Q: What does r2SCAN meta-GGA give for the (21-31) twin in hcp Ru with Zn atoms at the boundary (on Ru sites, solute coverage 3.21 atoms/nm²)?
A: The shortest zinc-ruthenium distance is 2.63 Å, the net Bader charge of the Zn solute atom is 0.31 e and the GB expansion along the plane normal, referenced to the clean GB is 0.05 Å.